Simulation summary

r2SCAN+rVV10 gives NbMoSn₂S₅Se₃ [Cm] (remark: doubtful: the cell and its end members may not have kept one structure) an alloy formation enthalpy from the Cm parent compounds Nb₂Sn₂S₅Se₃ and Mo₂Sn₂S₅Se₃ of -3.306 meV/atom.